First-principles data

We ran DFT-PBEsol on cubic LaScO$_{3}$ and found that its crystallographic density D$_{x}$ is 5.888 g cm⁻³, its mean nearest-neighbour (NN) spacing is 2.181 Å, its cell parameter a is 4.029 Å and its average of the 6 shortest interatomic distances from the Sc site is 2.014 Å. Experimentally, LaScO3 (perovskite, Pnma) has a density of 5.786 g/cm³ (from unit-cell volume).
When CaLaPd$_{2}$As$_{2}$ (P$\bar{3}$m1, No. 164) is calculated with DFT-r2SCAN, the cell parameter a is 4.313 Å, the lattice parameter c is 8.166 Å, the crystallographic density D$_{x}$ is 6.838 g cm⁻³, the mean nearest-neighbour (NN) spacing is 2.725 Å, the shortest Ca–X distance (X in the first shell) is 3.174 Å and the maximum distance from Ca to its first-shell neighbors is 3.229 Å.
We ran DFT-PBEsol on Cd2NiO3 (P-3m1) (spins tetrahedral) and found that its largest single-site spin moment (m$_{max}$) is 1.483 μ_B and its energy relative to the FM-initialized state is 16.55 meV per Ni atom.
When K$_{2}$Au$_{2}$ZrTe$_{4}$ (C2, No. 5) is calculated with WC (remark: doubtful: it includes the strain energy of another functional's geometry), the E$_{f}$ is -0.59 eV per atom.
We ran DFT-r2SCAN on La$_{2}$Pt$_{4}$InPb$_{3}$ (P$\bar{4}$m2, No. 115) and found that its 589 nm refractive index is 2.031, its 193 nm refractive index is 1.538 and its k (193 nm) is 2.138.
When Ga$_{3}$AlN$_{3}$Sb (Pm, No. 6) is calculated with DFT-r2SCAN, the atomic volume is 15.8 Å³ per atom.
When Fe6CoMn2Ni3 (P4mm) is calculated with DFT-r2SCAN (remark: doubtful: it includes the strain energy of another functional's geometry), the E$_{f}$ is 0.14 eV per atom.
We ran DFT-HSE06 on Al (Fm$\bar{3}$m, No. 225) and found that its DOS within ~0.2 eV of E$_{F}$ is 0.296 states/eV per atom, its average Fermi velocity is 18.07 10⁵ m/s, its ΔE relative to Pm$\bar{3}$n is -92.00 meV atom⁻¹, its ν$_{H}$ is 0.371, its polycrystalline longitudinal elastic wave velocity v$_{l}$ is 6.405 km s⁻¹ and its aggregate shear-wave velocity V$_{S}$ is 2.902 km s⁻¹. In the lab, it shows a Poisson's ratio of 0.34 (face-centered cubic), a longitudinal speed of sound of 6320 m/s (acoustic wave velocities) and a transverse speed of sound of 3.04 km/s (approximate).
When La$_{3}$Pd$_{2}$ (I4/mmm, No. 139) is calculated with DFT-HSE06 (remark: doubtful: it relaxed to a cell whose proportions differ from the given one's by over 8%), the atomic volume is 28.3 Å³ per atom.
We ran PBEsol+DMFT on La$_{2}$FeO$_{4}$ (I4/mmm, No. 139) and found that its max. long-lived d moment (PM state) is 3.589 μ_B and its largest equal-time local magnetic moment of any d shell is 3.658 μ_B.
When Nb$_{2}$CSTe (P3m1, No. 156) is calculated with optB88-vdW, the E$_{f}$ is -0.79 eV per atom.
When MgPbZn4Te6 (P3m1) is calculated with PET-OMat-S+D3(BJ) (machine-learned potential) (remark: without LO-TO splitting), the highest-frequency Γ mode without LO–TO splitting is 279 cm⁻¹.